{"formula": "*CH3CH(CH3)OH → *CH3CH(CH3)O + *H on CH3*-precovered Ru(0001), 5.9 CH3* nm⁻²", "case": "surface cell area 1.02 nm²", "xc": "harmonic transition-state theory on r2SCAN+rVV10//rev-vdW-DF2", "remark": "the same calculation in rev-vdW-DF2 missed its lab check on clean surfaces' barriers; any barrier to entering the layer is left out; may be too fast, as any rise to the separated fragments isn't counted", "decadic logarithm of the reactive sticking coefficient at 300 °C in the absence of blocking by the layer": -1.8}
{"formula": "ferroelectric Pca2_1 ZrO2(001) film sandwiched between Mo(110) electrodes under short-circuit conditions", "case": "8 cation planes thick, bcc Mo strained to fit the film, abrupt single-domain model, polarization counted from cubic fluorite, with 1/2 O removed and 1/2 F added for each outermost cation at its top interface, at the top electrode", "xc": "LDA on r2SCAN+rVV10 geometries", "remark": "the same calculation in r2SCAN+rVV10 missed its lab check; includes any change in the interface's bonding", "change in electron Schottky barrier height on polarization reversal (P away from minus toward the electrode) [eV]": -0.19}
{"formula": "OH-terminated amorphous HfO2 (6.7 OH nm⁻²)", "case": "band of the antisymmetric Hf-O stretch of OH bonded to two Hf (one mode per cell) at the reacting site after the step O-H* + HfCl4 → O-HfCl3* + HCl, cell area 1.2 nm²", "xc": "rev-vdW-DF2", "remark": "one small patch, and a learned potential made the glass; the product may have lower forms", "mean bond length ⟨r⟩ of the stretching bonds [angstrom]": 2.136}
{"formula": "zircon-type ZrSiO4", "case": "fluorine-lanthanum pair (F_O–La_Zr), most stable geometry for each charge state", "xc": "r2SCAN meta-GGA", "remark": "not checked against measurements", "relaxation volume of the defect with charge 0 [Å3]": 17.0, "slope of the defect formation energy versus biaxial strain in the (001) plane (tensile positive) for charge state 0 [meV/%]": -287, "lowest slope of formation energy vs. tensile strain among defect orientations, uniaxial stress along [100], charge 0 [meV/%]": -149, "strain sensitivity of the defect formation energy under [100] uniaxial tensile stress, signed maximum over orientations (q = 0) [meV/%]": -125}
{"formula": "Mg/Si co-substituted wurtzite GaN with cation-site fractions of 8.33% Mg and 8.33% Si", "case": "(0001) film, in-plane biaxial strain -2%, a single quasi-random Ga40Mg4Si4N48 configuration, best (lowest) unconstrained path found for reversing P in 48 f.u.", "xc": "r2SCAN+rVV10", "average volume per cation in the transition-state structure [Å3]": 22.27, "c/a (TS)": 1.716, "calculated energy band gap (at the transition state) [eV]": 2.34}
{"formula": "C2H5/Rh(100) adsorption system", "xc": "rev-vdW-DF2", "adsorbate net charge from Bader charge analysis [e]": -0.12, "ΔΦ_ads at an area of 1.16 nm² per adsorbate [eV]": -0.40, "top harmonic vibrational frequency of the adsorbed species [cm⁻¹]": 2998}
{"formula": "zinc-blende Si0.5Ge0.5", "sg": "F-43m, no. 216", "case": "carbon-vacancy pair (C_Si–V_Ge), atomically ordered alloy, net magnetization 1 μB/cell (q = -1), 0 μB/cell (q = -2)", "xc": "HSE06 hybrid DFT", "remark": "the same atoms are lower as another defect; such values missed their lab check", "lattice relaxation energy in charge state -1, starting from the relaxed structure of charge state -2 [eV]": 0.17, "S (q = -1, from the q = -2 geometry)": 7.2, "effective harmonic phonon energy of the q = -1 potential energy curve in the -1/-2 configuration coordinate diagram [meV]": 24, "lattice relaxation energy in charge state -2, starting from the relaxed structure of charge state -1 [eV]": 0.14, "S (q = -2, from the q = -1 geometry)": 6.3, "effective harmonic phonon energy of the q = -2 potential energy curve in the -1/-2 configuration coordinate diagram [meV]": 22}
{"formula": "cubic Co", "sg": "Fm-3m, no. 225", "case": "free-standing [110] NW (diameter 1.27 nm), longitudinal transport at 300 K, 30 atoms per period", "xc": "RPBE on rescaled PBEsol geometries", "remark": "not checked against measurements", "Sharvin conductance at a Fermi-level offset of -0.2 eV [G₀]": 19.9, "Sharvin conductance at a Fermi-level offset of -0.1 eV [G₀]": 19.5, "Sharvin conductance at a Fermi-level offset of +0.1 eV [G₀]": 21.0, "Sharvin conductance at a Fermi-level offset of +0.2 eV [G₀]": 22.4}